Computed values

| crystal | case | functional | remark | result |
|---|---|---|---|---|
| H-passivated Si(001)-(2×1) with −3.0% biaxial in-plane strain | neutral As atom on Si's site, 2.22 nm² cell | HSE06-D3(BJ)//r²SCAN+rVV10 | r2SCAN+rVV10 missed its lab check; its electronic state is in doubt | E_seg(9→1), top layer, negative = favourable 0.47 eV; segregation energy from the ninth to the second atomic layer, negative if favourable 0.08 eV; segregation energy to the 3rd atomic layer from the 9th, between the dimer rows (negative = energetically favored) 0.22 eV; ΔE_seg (L9 → L3, sub-dimer-row site), <0 favourable 0.00 eV; energy change on moving the atom from the ninth to the fourth layer, between dimer rows 0.11 eV; E(layer 4, under a dimer row) − E(layer 9) 0.00 eV |
| clean (0001) facet of Ru | reaction Ru(chd)(CO)3 → Ru(chd)(CO)2* + CO* (Ru(chd)(CO)3 = tricarbonyl(1,3-cyclohexadiene)ruthenium) at a full inhibitor layer of ethanol (bound by EtOH → C2H5O* + ½ H2; 5.7 per nm²), 1.57 nm² cell | r²SCAN+rVV10 | the inhibitors move aside, over an unknown barrier | QTAIM charge of the reacting C atom at the transition state 0.72 e |
| L12 Ir3Zr | r2SCAN structure | LAK + Boltzmann transport with a constant mean free path | the same calculation in r2SCAN missed its lab check | Hall carrier concentration n_H at 295 K (from the magnitude of the mean R_H) 3.51 ×10²² cm⁻³; Hall mobility per nm of mean free path at 295 K 2.03 cm²/(V s) |
| reaction Ir(acac)3(g) + AlH3(N(CH3)3)(g) → IrAl(s) + 6 C2H4(g) + 3 HCHO(g) + HCN(g) + 2 CO(g) + H2O(g) | acac: acetylacetonate | rev-vdW-DF2 | this method missed its lab check, putting depositions too far uphill | reaction energy (electronic) 8.11 eV; Gibbs free energy of reaction at 200 °C and 1 bar partial pressure of each gas -1.19 eV; Gibbs free energy of reaction at 300 °C and 1 bar partial pressure of each gas -2.95 eV; Gibbs free energy of reaction at 400 °C and 1 bar partial pressure of each gas -4.70 eV |
| amorphous Si3N4 | one H2 molecule, at one cell's lowest site, centred 2.47 Å from the nearest atom of the undisturbed glass, closest contact H to Si 2.44 Å, at rest | r²SCAN+rVV10 | a learned potential made the glass; for the intact gas, which may also react with the glass | total Bader charge of the molecule -0.01 e; molecular bond distance d_mol 0.750 Å; largest shift in position of a host atom 0.03 Å; strain energy stored in the glass 0.02 eV |
| amorphous Al2O3 with 7.2 OH/nm² | reaction O-H* + AlMe3 → O-AlMe2* + CH4 (AlMe3 = trimethylaluminium) at a full inhibitor layer of acetic acid (bound by AcOH + OH* → C2H3O2* + H2O; 5.4 per nm²), less one molecule per cell,, 1.11 nm² cell, gas at 10 Pa | transition-state theory on optB88-vdW//r²SCAN+rVV10 | not checked against measurements; an unconfirmed saddle; one patch of a glass that a learned potential made; the reference layer relaxed to a lower form; the slab has a lower form; with estimated vibrations | Arrhenius activation energy referenced to the adsorbed state at 250 °C 0.99 eV; log10 of the surface reaction rate constant relative to the adsorbed state, k in s⁻¹, T = 250 °C 3.6; log10 of the back-reaction rate constant in s⁻¹ at 250 °C -6.5; log10 of the reaction probability at 250 °C -1.5 |
| amorphous Ga2O3 | O atom (bonded to 3 Ga at 1.88 to 1.99 Å), defect-free, quenched sample 3 | LAK on r²SCAN geometries | such values missed their lab check; a learned potential made the glass | C_Q (e²qQ/h) of ¹⁷O 6.01 MHz |
| elementary step *IrCl(CO)3 + *H → *Ir(CO)3 + *HCl on the Si-terminated (011) surface of IrSi (b < a < c setting) | - | RPBE//rev-vdW-DF2 | this method puts whole depositions too far uphill | ΔE_r (each adsorbed species calculated separately) 0.56 eV |
| gaseous thionyl chloride (SOCl2) | S atom (bonded to O and 2 Cl), isolated molecule | r²SCAN ΔSCF on r²SCAN+rVV10 geometries | - | E_B(S 2p3/2) (E_vac = 0, calibrated to one experimental line) 174.39 eV; S 2p3/2 chemical shift referenced to the sulfur atom bonded to 2 H in the free H2S molecule 4.19 eV; initial-state part of BE(S 2p3/2) − BE(2p3/2 of S bonded to 2 H in H2S gas) 4.90 eV; S 2p3/2 BE shift due to final-state effects, referenced to S with 2 bonded H neighbors in H2S vapor -0.71 eV |
| the gas-phase ion-pair formation e⁻ + SeS → Se⁺ + S⁻ + e⁻ | - | r²SCAN-D4//ωB97X-D3(BJ) | not checked against measurements | thermochemical onset at 0 K 11.79 eV |
| InGaZnO4 quenched into the amorphous state at 270 K ps⁻¹ | O atom (neighbours Ga at 1.87 Å (which has 4 O), Ga at 1.94 Å (5 O), Zn at 1.99 Å (6 O), Ga at 2.17 Å (4 O); 2.43 Å from the defect) at interstitial H (charge -1; as H on metal; nearest metals Ga at 1.6 Å, Ga at 2.2 Å, In at 2.2 Å, Ga at 2.8 Å and Zn at 3.0 Å) | r²SCAN ΔSCF | not checked against measurements; a learned potential made the glass; usually not the lowest form at this charge; without the cell's charged background, about 0.2 eV higher per unit of positive charge | oxygen 1s core-level binding energy minus its mean value in the film without defects 0.20 eV |
| amorphous SiO2 with 4.1 OH/nm² | reaction [C5H9O2]* + MoCl5 → Cl* + [C5H9O2]MoCl4 at a full inhibitor layer of pivalic acid (bound by tBuCOOH + OH* → C5H9O2* + H2O; 2.8 per nm²), 1.45 nm² cell | r²SCAN+rVV10 | an unconfirmed saddle; one patch of a glass that a learned potential made; the slab has a lower form | QTAIM charge of the reacting Si atom at the transition state 3.26 e; QTAIM charge of the reacting O atom at the transition state -1.29 e; QTAIM charge of the reacting Mo atom at the transition state 2.20 e; QTAIM charge of the reacting Cl atom at the transition state -0.68 e |